Calculated properties

NaLi₂Bi (Fm3̄m, No. 225) by r²SCAN -> density 4.83 g/cm³, energy above competing phases -7 meV/atom